Calculated properties

Formula, Symmetry, System, Functional, Remark, Result
ScAl7N8, "Cm, No. 8", "Ta in an interstitial position (Ta_i), ordered alloy", DFT-HSE06, "a lower state may be missing; not converged with the cell's size; spin-orbit coupling matters here, and is left out; less sure for a partly filled d or f shell; the host's gap may be too narrow; this method missed its lab check", transition level ε(+/0) measured down from the CBM 1.54 eV; transition level ε(0/-) measured from the VBM 4.42 eV; transition level ε(0/-) measured down from the CBM 0.93 eV
iron adatom on free-standing monolayer hexagonal BN, -, -, rev-vdW-DF2, the conduction band edge is a weakly bound state; such values missed their lab check, transition level ε(+/0) measured down from the CBM 3.58 eV; transition level ε(0/-) measured down from the CBM 0.47 eV
2H-molybdenum disulfide, "P6_3/mmc, No. 194", substitutional Zr impurity at the Mo site (Zr_Mo), DFT-HSE06, less sure for a partly filled d or f shell, transition level ε(-/2-) measured down from the CBM 0.63 eV
hydrogen interstitial defect in amorphous In-Sn-Zn oxide of metal composition In:Sn:Zn = 4:1:1, -, model 4 (150 atoms/cell), DFT-r2SCAN, a learned potential made the glass; not checked against measurements; the RPA puts such levels lower in energy, "position of the (+1/-1) defect level below the bottom of the conduction band (energetically most favourable site for each charge, hydride centres only at -1) -1.50 eV"
H interstitial in amorphous SnO2, -, model 6 (156 atoms/cell), HISS, a learned potential made the glass; not checked against measurements, "position of the (+1/-1) defect level below the bottom of the conduction band (energetically most favourable site for each charge, hydride centres only at -1) -0.88 eV; (+1/-1) charge transition level below the conduction band minimum, between the most stable site of each charge state -0.27 eV"
O interstitial in amorphous In2O3, -, "where at net charge 0 the defect is a peroxide dumbbell, its two O ends bound to In at 2.12/2.20 Å and 2.17/2.21 Å respectively", DD-PBE0, "a learned potential made the glass; not checked against measurements, and a related check on crystals missed; a single hole may be bound too weakly; one site in one model; includes a lasting rearrangement of the glass", transition level ε(0/-) measured down from the CBM 0.57 eV; transition level ε(-/2-) measured down from the CBM 1.35 eV; transition level ε(0/-) measured from the VBM 2.10 eV; transition level ε(-/2-) measured from the VBM 1.32 eV
O vacancy holding one H in amorphous In-Hf oxide (In:Hf = 5:1), -, average over sites, DFT-r2SCAN, "a learned potential made the glass; not checked against measurements; the RPA puts such levels lower in energy; leaves out sites that trap nothing, so probably too deep for the whole film; some of its traps are shallow in r2SCAN, and may ionise in a larger cell", "transition level ε(+/-) measured down from the CBM -0.82 eV; trap depth below EC of the (+1/-1) level, after any downhill migration hop in each charge state -0.91 eV"
interstitial O in amorphous InGaZnO4 (cooled at 270 K/ps), -, "at a site where it rests at charge 0 as a peroxide ion, with O bonded to Ga at 1.84 Å, Zn at 2.01 Å, and O bonded to In at 2.13 Å", DFT-r2SCAN, "a learned potential made the glass; not checked against measurements, and a related check on crystals missed; a single hole may be bound too weakly; one site in one model; a lower form of another sort isn't counted; the holes would rather be in the valence band", transition level ε(-/2-) measured down from the CBM 1.27 eV; transition level ε(-/2-) measured from the VBM -0.03 eV
nitrogen substituting for oxygen in amorphous gallium zinc oxide with Ga:Zn = 2:1, -, "on a host O site, original nearest neighbours Ga (1.80 Å), Ga (1.84 Å) and Zn (2.13 Å)", DD-PBE0, "a learned potential made the glass; not checked against measurements, and a related check on crystals missed; a single hole may be bound too weakly; one site in one model; includes a lasting rearrangement of the glass", transition level ε(+/0) measured down from the CBM 2.03 eV; transition level ε(0/-) measured down from the CBM 1.89 eV; transition level ε(+/0) measured from the VBM 2.20 eV; transition level ε(0/-) measured from the VBM 2.35 eV
oxygen interstitial (O_i) in amorphous Ga-Zn oxide with Ga:Zn = 1:2, -, "at a site where it rests at charge 0 as a peroxide ion, with O bonded to Zn at 1.97 Å, Zn at 2.04 Å, Zn at 2.20 Å, and O bonded to Zn at 2.01 Å, Ga at 2.20 Å, Zn at 2.50 Å", DFT-HSE06, "a learned potential made the glass; not checked against measurements, and a related check on crystals missed; a single hole may be bound too weakly; one site in one model", transition level ε(-/2-) measured down from the CBM 1.58 eV; transition level ε(-/2-) measured from the VBM 1.22 eV
interstitial O in amorphous In-Ga oxide (In:Ga = 2:1), -, "at a site where it rests at charge 0 as a peroxide ion, with O bonded to Ga at 1.92 Å, In at 2.18 Å, and O bonded to In at 2.15 Å, In at 2.26 Å", HISS, "a learned potential made the glass; not checked against measurements, and a related check on crystals missed; a single hole may be bound too weakly; one site in one model", transition level ε(0/-) measured down from the CBM 0.71 eV; transition level ε(-/2-) measured down from the CBM 1.75 eV; transition level ε(0/-) measured from the VBM 2.66 eV; transition level ε(-/2-) measured from the VBM 1.62 eV
hydrogen interstitial defect in amorphous In-Sn-Zn oxide of metal composition In:Sn:Zn = 3:1:2, -, model 2 (145 atoms/cell), HISS, a learned potential made the glass; not checked against measurements, "position of the (+1/-1) defect level below the bottom of the conduction band (energetically most favourable site for each charge, hydride centres only at -1) -0.79 eV; (+1/-1) charge transition level below the conduction band minimum, between the most stable site of each charge state -0.42 eV"
fluorine substituting for oxygen in amorphous gallium zinc oxide with Ga:Zn = 5:1, -, "site: O, original bonds: O–Ga 1.85 Å, O–Ga 1.86 Å, O–Ga 1.96 Å", HISS, a learned potential made the glass; not checked against measurements; one site in one model; one of its charges may have a lower form; may include the glass's own relaxation; includes a lasting rearrangement of the glass, transition level ε(+/-) measured down from the CBM -0.02 eV
monoclinic hafnium oxide, "P2_1/c, No. 14", Fe in an interstitial position (Fe_i), DFT-HSE06, a lower state may be missing; less sure for a partly filled d or f shell; a charge may not be stable; the host's gap may be too narrow; this method missed its lab check, transition level ε(-/2-) measured down from the CBM 0.03 eV
interstitial H in amorphous In-Al-Zn oxide (In:Al:Zn = 3:1:2), -, mean over sites, HSE06 (relaxed in HSE06), a learned potential made the glass; not checked against measurements; the RPA puts such levels lower in energy, conduction band minimum minus the (+1/-1) transition level (hydride centers only at charge -1) -0.87 eV
interstitial H in amorphous In-Si-Zn oxide (In:Si:Zn = 3:1:2), -, 145-atom sample no. 5, DFT-r2SCAN, a learned potential made the glass; not checked against measurements; the RPA puts such levels lower in energy, "position of the (+1/-1) defect level below the bottom of the conduction band (energetically most favourable site for each charge, hydride centres only at -1) -0.93 eV; (+1/-1) charge transition level below the conduction band minimum, between the most stable site of each charge state -0.66 eV"
F on O's site in amorphous In-Ga oxide (In:Ga = 1:5), -, "at an O site originally bonded to Ga at 1.84 Å, Ga at 1.84 Å, Ga at 1.92 Å", DFT-r2SCAN, a learned potential made the glass; not checked against measurements; one site in one model; one of its charges may have a lower form; it settled at another place or with other bonds; includes a lasting rearrangement of the glass, transition level ε(+/-) measured down from the CBM -0.74 eV
F_O in amorphous In-Ga-Zn-O (In:Ga:Zn = 1:3:6), -, "O site originally coordinated by Ga (1.93 Å) and three Zn (1.96, 1.99 and 2.05 Å)", DFT-HSE06, a learned potential made the glass; not checked against measurements; one site in one model; one of its charges may have a lower form; includes a lasting rearrangement of the glass, transition level ε(+/-) measured down from the CBM -1.07 eV
V_O in a-In-Sn-O (In:Sn = 1:1), -, "O site with 2 In + 1 Sn neighbours, averaged over 5 sites", DFT-HSE06, "a learned potential made the glass; not checked against measurements; the RPA puts such levels lower in energy; some of its traps are shallow in r2SCAN, and may ionise in a larger cell", "trap depth below EC of the (+2/0) level, after any downhill migration hop in each charge state -0.43 eV"
an interstitial O2 molecule in amorphous In-Zn oxide (In:Zn = 2:1), -, "at a site beside a void where it rests at charge 0 as a triplet O2 molecule, with O bonded to Zn at 2.45 Å, and O bonded to In at 2.59 Å", DFT-r2SCAN, "a learned potential made the glass; not checked against measurements, and a related check on crystals missed; one site in one model; includes a lasting rearrangement of the glass; in a larger cell the conduction band may take its electrons", transition level ε(-/2-) measured down from the CBM -0.20 eV
an O vacancy in amorphous In-Ga-Zn oxide (In:Ga:Zn = 3:2:1), -, mean over sites, HISS, "a learned potential made the glass; not checked against measurements; some of its traps are shallow in r2SCAN, and may ionise in a larger cell; at some sites another trap is over 1 eV lower", "trap depth below EC of the (+2/0) level, after any downhill migration hop in each charge state -0.19 eV"